Computed values

* Re$_{2}$SSe$_{3}$ in P3m1: DFT-LDA D(E) averaged from about 0.2 eV below to about 0.2 eV above E$_{F}$ 0.698 states/eV per atom